DFT results

PBEsol ΔSCF on HSE06 geometries run on a-Al2O3/a-In3GaZn2O8 stack, O atom (bonded to 1 Al at 1.76 Å, 1 Ga at 1.99 Å and 1 In at 2.26 Å; 2.7 Å from the defect's centre; 0.6 Å into the amorphous In3GaZn2O8 from the interface) at an O vacancy (charge 0; 2.8 Å into the amorphous In3GaZn2O8 from the interface) in a stack (remark: atoms' shifts narrowly missed their lab check; one small model of the interface; includes a wider rearrangement of the stack; not converged with the cell's size) finished: core-level O 1s binding-energy shift (relative to the same atom without the defect) = -0.14 eV, initial-state part of the O 1s shift (relative to the same atom without the defect) = 0.12 eV